First-principles data

r²SCAN+U predicts that orthorhombic Mn1 O4 Sn1 Zn1 (Imma, #74) has a magnitude of ms(Mn) with SOC of 4.21 μB.